According to HISS, YLuPBiO8 (space group I-4m2) has a calculated smallest direct gap of 3.823 eV.

According to DFT-r2SCAN, HfVS2Se2 (space group P2/m) has a magnetic moment of 0.18 Bohr magnetons per atom.